Relaxed structures from a DFT study of interstitial H in amorphous In-Ga-Sn oxide (In:Ga:Sn = 1:1:1)

They can include metastable forms and reference structures, such as a clean host or a free molecule. Learned potentials proposed many of the starting structures, and made any amorphous part.

A periodic cell (Ga19HIn19O95Sn19, charge -1), relaxed in HSE06:
153
Lattice="12.4358 0 0 0 12.4358 0 0 0 12.4358" pbc="T T T"
In 8.105 10.432 0.077
O 1.233 2.04 0.285
O 8.09 2.223 0.26
In 2.008 3.988 0.297
O 10.876 9.948 0.286
O 0.831 11.846 0.529
O 12.318 4.576 0.557
O 6.745 8.867 0.629
Ga 2.474 10.628 0.63
O 9.629 7.721 0.686
O 8.93 12.231 0.697
O 1.971 6.184 0.759
O 4.783 6.933 0.832
O 6.119 11.491 0.81
O 3.947 9.467 0.861
Sn 6.698 1.029 1.022
Ga 7.848 7.405 0.963
O 10.834 1.82 1.109
O 6.317 4.489 1.144
O 12.376 7.711 1.394
O 9.308 4.638 1.559
Sn 0.178 0.903 1.737
O 5.025 1.818 1.66
Sn 11.088 3.787 1.853
Sn 10.783 8.813 1.955
O 2.877 3.77 2.335
Ga 0.762 6.304 2.251
In 5.148 10.335 2.342
O 9.084 9.97 2.387
O 2.317 10.743 2.485
Sn 5.051 3.502 2.567
In 4.07 6.95 2.712
O 7.677 6.952 2.718
O 7.341 0.466 2.825
In 9.371 12.158 2.847
O 1.857 1.05 2.864
O 12.393 2.65 2.864
O 11.494 12.04 2.955
O 7.154 3.289 3.143
Sn 8.051 5.061 3.138
O 12.004 5.218 3.096
O 5.076 5.316 3.443
O 2.072 7.029 3.395
O 4.086 8.831 3.482
O 0.068 9.252 3.664
Sn 1.728 2.984 3.829
O 10.19 8.083 3.847
Sn 2.128 9.245 3.821
O 6.625 10.1 3.815
O 4.485 11.787 3.794
Ga 2.706 12.207 3.826
O 9.283 1.355 4.239
Sn 8.389 9.167 4.199
O 9.567 4.428 4.286
Sn 7.189 1.71 4.406
O 5.112 2.539 4.431
In 12.105 11.191 4.862
O 2.922 4.369 5.023
Ga 11.687 8.17 5.041
O 9.233 10.866 4.972
O 1.816 11.032 4.994
O 7.27 5.398 5.067
Ga 5.674 11.168 5.078
O 2.448 1.603 5.207
In 11.46 4.916 5.174
Ga 5.443 5.361 5.268
O 0.437 3.386 5.415
O 0.162 6.642 5.459
O 6.725 0.139 5.571
O 12.006 0.729 5.598
Ga 10.291 1.47 5.732
In 2.342 6.347 5.67
O 2.267 8.471 5.658
O 4.546 6.848 5.752
O 7.739 8.402 5.856
Sn 3.922 2.785 6.064
O 11.474 9.602 6.149
O 7.599 2.579 6.173
Sn 8.611 4.375 6.181
O 4.891 10.033 6.273
O 10.36 3.219 6.439
O 10.029 5.862 6.524
Sn 0.888 1.801 6.722
O 5.201 4.218 6.704
Ga 8.881 11.247 6.748
In 5.919 8.188 6.751
Ga 3.035 9.556 6.905
O 9.665 0.449 7.109
O 4.594 1.183 7.051
O 2.374 3.031 7.424
In 6.689 1.042 7.594
O 1.81 0.392 7.767
O 2.068 6.22 7.847
O 7.425 11.59 7.858
O 8.078 4.664 8.041
O 1.342 9.327 8.024
O 4.105 8.512 8.105
Ga 11.271 9.604 8.109
O 11.941 11.354 8.127
O 11.658 7.696 8.22
O 9.452 10.126 8.174
O 3.25 10.94 8.162
O 12.049 2.028 8.303
Ga 10.64 3.252 8.315
Ga 10.387 6.323 8.254
Ga 3.597 0.457 8.418
O 6.089 6.527 8.365
Sn 6.181 4.481 8.516
Ga 1.309 11.168 8.534
Ga 1.027 7.623 8.633
O 6.583 9.19 8.719
O 6.076 2.528 8.881
In 2.167 4.29 8.946
O 11.387 4.849 8.866
Ga 4.866 10.105 8.936
In 10.759 0.371 8.992
H 9.441 2.651 9.03
In 3.951 6.814 9.193
O 4.186 4.737 9.284
Ga 7.903 10.452 9.313
O 5.087 12.016 9.302
O 9.303 6.86 9.619
O 3.231 1.645 9.915
In 7.313 7.447 9.885
O 9.078 0.777 10.082
O 11.522 9.553 10.117
O 2.038 7.316 10.214
O 1.286 11.553 10.321
In 4.912 2.695 10.645
O 1.246 4.194 10.694
O 6.46 4.339 10.694
O 5.263 7.149 10.836
O 8.453 9.114 10.778
O 4.766 9.803 10.792
O 7.207 11.28 10.823
In 11.674 4.677 10.983
O 11.383 0.22 11.138
O 11.871 6.788 11.139
In 10.275 8.155 11.077
In 1.983 0.766 11.348
Sn 5.277 11.714 11.312
O 10.037 3.472 11.41
Sn 12.216 10.835 11.511
O 5.817 1.163 11.622
Sn 9.724 1.284 11.87
O 3.988 4.084 11.994
O 7.52 6.281 11.963
Sn 1.067 7.501 11.991
In 8.2 4.208 12.134
Sn 5.45 5.479 12.084
O 1.315 9.449 12.125
Ga 5.059 8.538 12.175
O 3.449 11.96 12.177

A periodic cell (Ga19HIn19O95Sn19, charge -1), relaxed in r2SCAN:
153
Lattice="12.4358 0 0 0 12.4358 0 0 0 12.4358" pbc="T T T"
In 8.148 10.461 0.088
O 8.105 2.372 0.182
O 10.833 9.892 0.224
O 1.128 2.143 0.259
In 2.063 4.024 0.352
O 0.585 12.007 0.357
Ga 2.49 10.683 0.563
O 9.661 7.639 0.705
O 6.728 8.938 0.664
O 12.43 4.783 0.766
O 2.131 6.279 0.768
O 4.867 6.994 0.841
O 3.9 9.477 0.776
O 6.063 11.503 0.764
O 8.77 12.315 0.792
Sn 6.85 1.002 0.983
Ga 7.852 7.493 1.02
O 6.344 4.603 1.152
O 10.764 2.034 1.333
O 0.044 7.779 1.337
O 5.156 1.881 1.559
O 9.266 4.846 1.676
Sn 0.111 0.998 1.782
Sn 11.055 3.953 2.004
Sn 10.822 8.781 1.95
Ga 0.704 6.248 2.154
O 2.982 3.841 2.33
O 9.078 9.905 2.307
In 5.158 10.271 2.284
O 2.204 10.789 2.384
Sn 5.153 3.529 2.548
In 3.91 6.843 2.61
O 1.887 1.091 2.776
O 7.688 7.14 2.837
O 7.262 0.449 2.878
O 0.07 2.814 2.889
In 9.312 12.117 2.901
O 11.466 12.066 2.956
O 7.194 3.37 3.204
O 11.856 5.417 3.199
Sn 8.056 5.182 3.271
O 5.149 5.368 3.449
O 1.98 6.931 3.418
O 4.005 8.773 3.369
O 0.015 9.227 3.609
Sn 1.82 3.044 3.834
O 10.183 7.983 3.813
Sn 2.085 9.263 3.763
O 6.592 10.049 3.789
O 4.436 11.721 3.752
Ga 2.671 12.222 3.768
Sn 8.345 9.039 4.092
O 9.263 1.382 4.23
Sn 7.17 1.71 4.425
O 5.127 2.494 4.398
O 9.576 4.378 4.362
O 9.253 10.791 4.849
O 1.762 11.043 4.919
In 12.034 11.176 4.89
O 3.014 4.386 5.031
Ga 11.675 8.096 4.99
Ga 5.656 11.156 5.038
O 2.486 1.607 5.16
O 7.292 5.478 5.189
In 11.473 4.919 5.267
Ga 5.427 5.389 5.289
O 12.025 0.769 5.539
O 0.494 3.447 5.457
O 6.744 0.081 5.582
O 0.179 6.638 5.558
O 2.284 8.502 5.618
Ga 10.286 1.446 5.708
In 2.333 6.367 5.672
O 4.541 6.862 5.827
O 7.785 8.561 5.909
Sn 3.99 2.768 6.065
O 11.443 9.51 6.096
O 7.566 2.544 6.217
Sn 8.617 4.309 6.249
O 4.892 10.073 6.311
O 10.318 3.12 6.592
O 10.006 5.83 6.563
Sn 0.929 1.811 6.676
O 5.273 4.202 6.71
Ga 8.867 11.052 6.657
In 5.964 8.192 6.759
Ga 3.05 9.534 6.923
O 9.7 0.266 6.969
O 4.611 1.128 7.017
O 2.446 2.998 7.413
In 6.677 0.943 7.62
O 1.853 0.345 7.661
O 2.101 6.184 7.877
O 11.985 11.242 7.893
O 7.536 11.538 7.887
O 1.373 9.284 8.008
Ga 11.31 9.48 8.041
O 4.157 8.511 8.099
O 9.487 9.961 8.104
O 8.211 4.499 8.172
O 11.692 7.569 8.163
O 12.163 2.021 8.292
Ga 10.379 6.248 8.299
O 6.17 6.477 8.346
O 3.239 10.916 8.274
Ga 3.602 0.447 8.402
Ga 10.634 3.13 8.464
Sn 6.257 4.433 8.549
Ga 1.302 11.157 8.475
In 10.849 0.294 8.737
Ga 1.032 7.595 8.675
O 6.639 9.166 8.719
O 6.087 2.478 8.896
Ga 4.939 10.111 8.896
In 2.211 4.207 8.971
O 11.307 4.752 8.971
In 3.974 6.763 9.111
O 5.175 12.046 9.225
O 4.23 4.684 9.294
Ga 8.019 10.378 9.324
O 9.728 1.919 9.473
O 9.324 6.825 9.665
O 3.219 1.666 9.887
In 7.323 7.427 9.91
O 11.741 9.332 10.021
O 2.125 7.347 10.21
O 0.879 11.866 10.162
O 10.385 11.534 10.467
In 4.934 2.701 10.665
O 1.302 4.226 10.746
O 6.489 4.389 10.705
O 5.225 7.179 10.793
O 8.466 9.093 10.804
O 4.878 9.846 10.76
O 7.366 11.389 10.774
In 11.781 4.798 11.074
O 11.984 6.847 11.141
In 10.308 8.134 11.083
H 9.872 12.085 11.082
In 1.904 0.848 11.323
Sn 5.346 11.752 11.261
Sn 12.137 10.758 11.404
O 5.917 1.175 11.571
O 10.085 3.848 11.65
Sn 9.89 1.756 11.847
O 4.011 4.087 12.007
O 7.474 6.418 11.986
Sn 1.19 7.588 11.981
O 1.343 9.575 12.003
O 3.384 11.98 12.011
Sn 5.424 5.529 12.058
Ga 5.074 8.564 12.14
In 8.163 4.404 12.273

A periodic cell (Ga19HIn19O95Sn19, charge -1), relaxed in HSE06:
153
Lattice="12.4358 0 0 0 12.4358 0 0 0 12.4358" pbc="T T T"
In 8.124 10.461 0.077
O 8.099 2.351 0.199
O 10.848 9.874 0.224
O 1.162 2.125 0.268
In 2.055 4.016 0.341
O 0.549 12.013 0.357
Ga 2.515 10.633 0.549
O 12.42 4.758 0.74
O 2.086 6.267 0.739
O 9.649 7.642 0.692
O 6.739 8.916 0.664
O 4.833 6.967 0.831
O 3.934 9.462 0.785
O 6.062 11.492 0.763
O 8.737 12.277 0.834
Sn 6.851 0.986 0.999
Ga 7.852 7.464 1.016
O 6.312 4.582 1.143
O 10.78 2.044 1.338
O 0.015 7.766 1.336
O 5.175 1.873 1.591
O 9.279 4.81 1.692
Sn 0.105 1.001 1.777
Sn 10.801 8.767 1.939
Sn 11.078 3.947 1.988
Ga 0.716 6.262 2.151
O 2.978 3.811 2.333
O 9.088 9.887 2.331
In 5.184 10.258 2.279
O 2.207 10.747 2.361
Sn 5.149 3.522 2.56
In 3.957 6.857 2.638
O 1.855 1.067 2.805
O 7.709 7.09 2.824
O 7.26 0.46 2.894
O 0.087 2.816 2.875
In 9.296 12.101 2.918
O 11.454 12.083 2.97
O 7.193 3.374 3.208
O 11.883 5.399 3.181
Sn 8.086 5.159 3.286
O 2.006 6.96 3.386
O 4.017 8.779 3.367
O 5.131 5.353 3.459
O 0.043 9.232 3.605
O 4.45 11.707 3.715
Ga 2.683 12.164 3.685
Sn 1.813 3.046 3.84
O 10.2 8.006 3.816
Sn 2.096 9.234 3.756
O 6.6 10.037 3.785
Sn 8.35 9.034 4.107
O 9.255 1.36 4.247
Sn 7.167 1.718 4.429
O 5.129 2.53 4.42
O 9.592 4.381 4.379
O 9.18 10.781 4.872
O 1.796 11.031 4.886
In 12.095 11.2 4.858
O 2.98 4.405 5.036
Ga 11.693 8.137 4.989
Ga 5.658 11.153 5.018
O 2.482 1.657 5.177
O 7.302 5.438 5.182
In 11.481 4.94 5.254
Ga 5.446 5.387 5.293
O 0.473 3.449 5.449
O 12.049 0.77 5.548
O 0.184 6.66 5.525
O 6.695 0.106 5.58
O 2.301 8.498 5.611
Ga 10.309 1.451 5.699
In 2.339 6.374 5.677
O 4.552 6.858 5.817
O 7.758 8.435 5.859
Sn 3.971 2.796 6.072
O 11.462 9.567 6.08
O 7.568 2.545 6.212
Sn 8.624 4.303 6.259
O 4.896 10.058 6.28
O 10.31 3.116 6.589
O 10.023 5.806 6.574
Sn 0.942 1.828 6.678
O 5.257 4.214 6.718
Ga 8.88 11.097 6.672
In 5.953 8.194 6.753
Ga 3.065 9.539 6.91
O 9.746 0.27 6.963
O 4.597 1.174 7.043
O 2.434 3.028 7.43
In 6.66 0.978 7.606
O 1.852 0.361 7.674
O 2.092 6.208 7.871
O 7.552 11.594 7.896
O 1.39 9.301 7.995
Ga 11.297 9.506 8.041
O 11.987 11.251 7.951
O 11.69 7.598 8.142
O 4.159 8.519 8.1
O 9.471 9.975 8.099
O 8.167 4.524 8.153
O 3.252 10.926 8.24
O 12.173 2.03 8.278
Ga 10.386 6.266 8.297
Ga 3.599 0.459 8.414
Ga 10.653 3.138 8.447
O 6.158 6.491 8.364
Ga 1.314 11.165 8.481
Sn 6.231 4.45 8.555
In 10.852 0.321 8.746
Ga 1.03 7.623 8.658
O 6.63 9.186 8.707
O 6.077 2.497 8.9
Ga 4.927 10.116 8.911
In 2.202 4.254 8.97
O 11.289 4.765 8.979
In 3.968 6.791 9.129
O 5.157 12.038 9.245
O 4.211 4.726 9.286
Ga 7.998 10.396 9.316
O 9.734 1.94 9.435
O 9.318 6.867 9.64
O 3.234 1.639 9.92
In 7.322 7.436 9.899
O 11.741 9.322 10.033
O 2.095 7.353 10.205
O 0.945 11.816 10.195
O 10.435 11.551 10.476
In 4.94 2.687 10.672
O 1.279 4.228 10.732
O 6.464 4.38 10.708
O 5.232 7.173 10.802
O 8.452 9.1 10.801
O 4.881 9.843 10.771
O 7.349 11.384 10.775
In 11.76 4.79 11.073
O 11.947 6.836 11.148
In 10.294 8.148 11.079
H 9.962 12.119 11.103
In 1.921 0.821 11.346
Sn 5.341 11.749 11.269
Sn 12.149 10.746 11.408
O 5.896 1.165 11.6
O 10.058 3.853 11.646
Sn 9.889 1.765 11.848
O 3.994 4.084 11.982
O 7.468 6.389 11.988
Sn 1.149 7.57 11.969
O 1.338 9.546 12.024
O 3.389 11.955 12.033
Sn 5.412 5.513 12.054
Ga 5.089 8.548 12.143
In 8.142 4.378 12.301

A periodic cell (Ga19HIn19O95Sn19, charge -1), relaxed in r2SCAN:
153
Lattice="12.4358 0 0 0 12.4358 0 0 0 12.4358" pbc="T T T"
In 8.347 10.465 0.027
In 2.203 3.608 0.253
O 10.763 10.023 0.347
O 0.513 12.236 0.44
O 6.813 9.012 0.606
Ga 2.533 10.658 0.558
O 0.261 4.621 0.685
O 9.683 7.672 0.697
O 3.918 9.442 0.774
O 6.005 11.537 0.795
Sn 6.974 0.966 0.941
O 2.229 6.46 0.852
O 5.08 7.047 0.909
O 8.761 12.261 0.942
O 10.918 1.879 1.021
Ga 7.865 7.536 1.003
O 6.554 4.67 1.24
O 5.286 1.99 1.368
O 12.43 7.727 1.367
Sn 11.13 3.883 1.702
O 9.319 4.739 1.668
Sn 10.816 8.774 2.006
Sn 12.305 0.765 2.066
Ga 0.78 6.213 2.14
O 2.905 3.712 2.315
In 5.172 10.281 2.292
O 9.036 9.806 2.41
O 2.151 10.783 2.376
Sn 5.124 3.511 2.525
In 3.829 6.892 2.497
O 1.759 1.054 2.755
O 7.715 7.121 2.813
O 7.133 0.431 2.899
O 12.296 2.667 2.884
O 11.933 5.26 3.07
In 9.093 11.939 3.056
O 11.28 11.873 3.123
O 7.15 3.309 3.212
Sn 7.995 5.123 3.157
O 5.02 5.346 3.384
O 3.971 8.79 3.362
O 1.957 6.943 3.476
O 12.413 9.212 3.673
Sn 1.682 3.019 3.803
Sn 2.055 9.256 3.785
O 6.575 10.022 3.83
O 4.389 11.713 3.769
Ga 2.625 12.22 3.771
O 10.175 7.914 3.868
Sn 8.293 8.903 4.146
O 9.19 1.306 4.245
O 5.039 2.447 4.346
Sn 7.093 1.692 4.439
O 9.492 4.399 4.352
O 9.157 10.708 4.944
O 1.713 11.055 4.927
O 2.9 4.358 4.982
Ga 11.645 8.064 5.044
In 12.005 11.107 5.049
O 2.392 1.576 5.134
In 11.403 4.912 5.139
O 7.212 5.462 5.096
Ga 5.601 11.123 5.061
Ga 5.361 5.391 5.225
O 0.359 3.373 5.394
O 6.693 0.058 5.597
O 11.943 0.729 5.553
O 0.132 6.585 5.558
Ga 10.212 1.44 5.718
In 2.303 6.366 5.706
O 2.209 8.527 5.661
O 4.487 6.859 5.784
Sn 3.897 2.78 6.004
O 7.727 8.43 5.954
O 7.491 2.565 6.204
Sn 8.555 4.354 6.191
O 11.388 9.456 6.189
O 4.846 10.054 6.343
O 10.001 5.834 6.546
O 10.218 3.112 6.575
Sn 0.844 1.795 6.68
O 5.194 4.205 6.666
Ga 8.761 11.101 6.699
In 5.88 8.149 6.786
O 9.563 0.335 7.03
O 4.555 1.181 7.017
Ga 2.978 9.533 6.978
O 2.317 3.079 7.319
In 6.623 0.968 7.61
O 1.813 0.432 7.773
O 2.144 6.296 7.874
O 11.983 11.31 7.943
O 7.407 11.523 7.902
O 8.202 4.474 8.133
O 4.109 8.506 8.143
O 1.274 9.352 8.081
Ga 11.338 9.528 8.13
O 9.521 10.188 8.215
O 11.985 1.95 8.254
Ga 10.4 6.241 8.278
O 6.162 6.467 8.327
O 11.68 7.611 8.31
O 3.2 10.944 8.264
Ga 3.596 0.476 8.428
Ga 10.502 3.138 8.422
Sn 6.24 4.43 8.508
Ga 1.29 11.228 8.615
Ga 1.066 7.603 8.683
O 6.609 9.15 8.733
In 10.667 0.195 8.809
O 6.106 2.487 8.913
Ga 4.898 10.114 8.902
O 11.248 4.711 8.969
In 2.478 3.747 9.17
In 3.884 6.732 9.178
O 4.326 4.676 9.335
Ga 7.945 10.371 9.344
O 5.121 12.056 9.265
O 9.621 1.986 9.566
O 9.315 6.809 9.627
O 3.289 1.804 9.861
In 7.327 7.411 9.884
H 12.256 2.078 9.955
O 11.532 9.562 10.127
O 2.139 7.54 10.251
O 0.982 11.901 10.317
O 6.596 4.38 10.737
O 1.612 4.573 10.747
In 5.092 2.714 10.783
O 5.25 7.167 10.804
O 8.521 9.085 10.762
O 4.855 9.848 10.765
O 7.36 11.358 10.806
O 12.163 2.284 10.914
O 10.553 12.288 10.92
In 12.005 4.689 10.973
In 10.33 8.06 11.066
O 12.022 6.812 11.164
Sn 5.326 11.735 11.306
In 1.878 1.047 11.546
O 6.046 1.119 11.525
Sn 12.055 10.946 11.516
Sn 10.128 1.782 11.57
O 10.268 3.915 11.816
O 7.569 6.426 11.964
Sn 1.194 7.641 12.02
O 3.358 12.003 12.027
O 4.197 4.13 12.134
Sn 5.578 5.573 12.111
Ga 5.143 8.581 12.135
O 1.215 9.654 12.128
In 8.257 4.34 12.236
O 8.306 2.245 12.405

A periodic cell (Ga19HIn19O95Sn19, charge -1), relaxed in HSE06:
153
Lattice="12.4358 0 0 0 12.4358 0 0 0 12.4358" pbc="T T T"
In 8.31 10.449 0.037
In 2.2 3.578 0.247
O 10.765 10.042 0.369
Ga 2.553 10.605 0.533
O 0.489 12.241 0.452
O 6.806 8.974 0.618
O 0.268 4.611 0.677
O 9.665 7.694 0.683
O 2.195 6.493 0.848
O 3.941 9.415 0.766
O 6.017 11.514 0.796
O 5.048 7.001 0.88
Sn 6.977 0.946 0.951
O 10.91 1.89 1.033
Ga 7.859 7.494 0.997
O 8.737 12.228 0.962
O 6.515 4.631 1.21
O 5.31 1.974 1.401
O 12.396 7.735 1.365
Sn 11.141 3.888 1.686
O 9.318 4.705 1.69
Sn 10.792 8.777 1.995
Sn 12.297 0.781 2.062
Ga 0.764 6.238 2.137
O 2.913 3.68 2.311
In 5.188 10.243 2.277
O 2.163 10.737 2.345
O 9.034 9.808 2.429
Sn 5.14 3.505 2.531
In 3.826 6.875 2.484
O 1.738 1.031 2.78
O 12.333 2.683 2.848
O 7.742 7.077 2.804
O 7.155 0.451 2.907
O 11.923 5.266 3.05
In 9.09 11.937 3.072
O 11.28 11.914 3.144
O 7.159 3.321 3.219
Sn 8.034 5.109 3.193
O 3.965 8.766 3.334
O 5.002 5.335 3.382
O 1.958 6.955 3.46
O 0.001 9.229 3.665
O 4.404 11.69 3.718
Ga 2.639 12.152 3.67
Sn 1.688 3.022 3.807
Sn 2.064 9.226 3.775
O 6.569 10.005 3.819
O 10.185 7.955 3.869
Sn 8.291 8.912 4.153
O 9.187 1.285 4.281
Sn 7.093 1.701 4.443
O 5.049 2.477 4.36
O 9.513 4.395 4.381
O 1.749 11.048 4.886
O 2.872 4.374 4.983
Ga 11.658 8.114 5.039
O 9.088 10.706 4.961
Ga 5.598 11.119 5.034
In 12.07 11.135 5.019
In 11.419 4.94 5.129
O 7.226 5.426 5.098
O 2.386 1.628 5.152
Ga 5.377 5.395 5.215
O 0.34 3.378 5.38
O 0.129 6.618 5.53
O 6.641 0.081 5.588
O 11.965 0.73 5.589
Ga 10.228 1.435 5.737
In 2.31 6.381 5.702
O 2.226 8.535 5.65
O 4.497 6.854 5.778
O 7.694 8.335 5.902
Sn 3.884 2.806 6.006
O 7.499 2.559 6.202
Sn 8.568 4.343 6.209
O 11.414 9.52 6.176
O 4.844 10.044 6.31
O 10.205 3.095 6.604
O 10.023 5.805 6.562
Sn 0.864 1.821 6.682
O 5.192 4.212 6.656
Ga 8.784 11.119 6.722
In 5.869 8.154 6.778
O 4.542 1.22 7.034
Ga 2.991 9.542 6.969
O 9.619 0.319 7.053
O 2.316 3.107 7.341
In 6.606 0.987 7.589
O 1.809 0.446 7.786
O 2.147 6.359 7.844
O 7.433 11.573 7.913
O 11.973 11.314 8.022
O 8.161 4.499 8.121
O 4.112 8.519 8.145
O 1.295 9.381 8.071
Ga 11.31 9.551 8.137
O 9.486 10.133 8.197
O 3.21 10.956 8.249
O 12.017 1.982 8.262
Ga 10.406 6.264 8.28
O 6.152 6.48 8.328
O 11.678 7.645 8.296
Ga 3.599 0.475 8.428
Ga 10.534 3.16 8.432
Sn 6.215 4.444 8.497
Ga 1.297 11.238 8.632
Ga 1.067 7.638 8.659
O 6.601 9.168 8.719
In 10.709 0.254 8.832
O 6.107 2.501 8.902
Ga 4.889 10.113 8.918
O 11.233 4.739 8.996
In 2.51 3.693 9.217
In 3.864 6.744 9.167
O 4.311 4.702 9.303
Ga 7.933 10.377 9.339
O 5.111 12.042 9.286
O 9.65 2.016 9.577
O 9.306 6.849 9.603
O 3.319 1.785 9.875
In 7.318 7.415 9.866
H 12.261 2.113 9.98
O 2.107 7.53 10.245
O 11.506 9.568 10.152
O 1.004 11.887 10.35
O 6.587 4.362 10.731
O 1.598 4.542 10.745
In 5.129 2.687 10.775
O 5.251 7.147 10.793
O 8.493 9.08 10.77
O 4.869 9.834 10.774
O 7.356 11.347 10.812
O 12.139 2.322 10.929
O 10.579 12.325 10.927
In 12.001 4.692 10.985
In 10.306 8.067 11.06
O 11.991 6.811 11.178
Sn 5.336 11.717 11.313
Sn 12.044 10.953 11.528
In 1.91 1.012 11.587
O 6.036 1.098 11.554
Sn 10.139 1.808 11.575
O 10.257 3.93 11.844
O 7.56 6.392 11.962
Sn 1.161 7.638 12.007
O 3.374 11.968 12.039
O 4.179 4.101 12.077
Sn 5.563 5.539 12.086
Ga 5.15 8.546 12.128
O 1.207 9.639 12.122
In 8.236 4.313 12.266
O 8.309 2.221 12.401

A periodic cell (Ga19In19O95Sn19), relaxed in r2SCAN:
152
Lattice="12.4358 0 0 0 12.4358 0 0 0 12.4358" pbc="T T T"
In 8.274 10.463 0
In 2.31 4.415 0.33
O 10.736 10.045 0.374
O 0.519 12.28 0.365
Ga 2.475 10.795 0.543
O 6.76 9.011 0.621
O 0.253 4.721 0.731
O 9.668 7.692 0.717
O 2.18 6.51 0.797
O 3.89 9.589 0.758
O 5.955 11.592 0.76
Sn 7.001 0.985 0.881
O 4.944 7.063 0.879
O 8.738 12.233 0.909
Ga 7.855 7.554 1.02
O 10.786 1.832 1.166
O 6.543 4.692 1.225
O 5.322 2.016 1.316
O 12.418 7.797 1.349
Sn 11.102 3.9 1.691
O 9.295 4.766 1.676
Sn 12.308 0.767 2.043
Sn 10.789 8.812 2.023
O 2.936 3.714 2.229
Ga 0.697 6.301 2.178
In 5.165 10.359 2.283
O 9.013 9.829 2.427
O 2.087 10.841 2.365
Sn 5.182 3.522 2.49
In 3.927 6.945 2.634
O 1.769 1.074 2.705
O 12.363 2.72 2.786
O 7.676 7.133 2.824
O 7.156 0.474 2.86
In 9.106 11.97 3.027
O 11.854 5.313 3.07
O 11.293 11.861 3.095
O 7.177 3.34 3.211
Sn 8.029 5.155 3.2
O 5.054 5.337 3.395
O 1.974 6.943 3.428
O 3.953 8.872 3.352
Sn 1.708 3.023 3.737
O 12.389 9.196 3.669
Sn 2.023 9.305 3.757
O 6.564 10.058 3.822
O 4.365 11.75 3.77
Ga 2.6 12.258 3.789
O 10.15 7.916 3.862
Sn 8.284 8.946 4.161
O 9.195 1.297 4.279
O 5.056 2.461 4.311
Sn 7.116 1.705 4.425
O 9.5 4.375 4.377
O 2.895 4.344 4.921
O 1.679 11.065 4.925
Ga 11.624 8.03 5.038
O 9.172 10.745 4.962
O 2.412 1.559 5.078
In 11.411 4.884 5.144
O 7.24 5.471 5.13
In 11.95 11.085 5.063
Ga 5.588 11.15 5.051
Ga 5.399 5.394 5.235
O 0.375 3.348 5.334
O 11.936 0.715 5.522
O 0.145 6.563 5.537
O 6.674 0.087 5.583
O 2.211 8.509 5.604
In 2.303 6.354 5.678
O 4.483 6.872 5.707
Ga 10.21 1.429 5.759
O 7.714 8.415 5.943
Sn 3.914 2.78 5.958
O 7.486 2.57 6.208
Sn 8.572 4.34 6.226
O 11.351 9.408 6.181
O 4.836 10.05 6.307
Sn 0.869 1.774 6.607
O 10.242 3.109 6.606
O 10.026 5.809 6.568
O 5.166 4.222 6.665
Ga 8.784 11.135 6.727
In 5.871 8.162 6.769
Ga 2.996 9.508 6.915
O 4.531 1.183 6.997
O 9.615 0.342 7.11
O 2.341 3.048 7.272
In 6.598 0.987 7.601
O 1.793 0.394 7.738
O 2.142 6.217 7.878
O 11.943 11.247 7.864
O 7.396 11.555 7.894
O 1.303 9.287 8.006
O 8.166 4.508 8.146
O 4.098 8.492 8.108
Ga 11.246 9.488 8.122
O 12.098 1.961 8.209
O 9.448 10.104 8.191
O 3.191 10.922 8.212
Ga 10.4 6.223 8.301
O 6.118 6.487 8.324
O 11.669 7.594 8.299
Ga 3.555 0.468 8.385
Ga 10.67 3.137 8.428
Sn 6.219 4.447 8.509
Ga 1.268 11.134 8.488
Ga 1.055 7.566 8.642
O 6.562 9.177 8.728
In 10.844 0.267 8.839
O 6.029 2.505 8.892
Ga 4.855 10.119 8.898
O 11.331 4.733 8.992
In 2.432 3.851 9.069
In 3.896 6.756 9.185
Ga 7.907 10.392 9.33
O 5.055 12.098 9.252
O 4.305 4.689 9.356
O 9.803 2.051 9.63
O 9.288 6.784 9.629
O 3.144 1.871 9.905
In 7.312 7.439 9.862
O 11.486 9.503 10.13
O 2.105 7.525 10.23
O 0.849 11.773 10.175
O 6.587 4.396 10.733
In 5.042 2.741 10.764
O 1.666 4.569 10.764
O 5.257 7.217 10.807
O 8.494 9.086 10.759
O 4.758 9.893 10.758
O 7.274 11.342 10.791
O 10.579 12.292 10.92
In 12.049 4.602 10.996
In 10.283 8.009 11.079
In 1.598 0.995 11.174
O 12.372 2.301 11.242
O 11.99 6.764 11.172
Sn 5.241 11.791 11.29
O 6.032 1.153 11.471
Sn 11.997 10.898 11.51
Sn 10.277 1.79 11.62
O 10.329 3.918 11.924
O 3.22 12.167 11.948
O 7.584 6.44 11.973
Sn 1.117 7.706 11.973
O 4.233 4.171 12.134
Sn 5.626 5.628 12.104
Ga 5.074 8.634 12.145
O 1.204 9.702 12.107
In 8.258 4.312 12.241
O 8.354 2.23 12.34
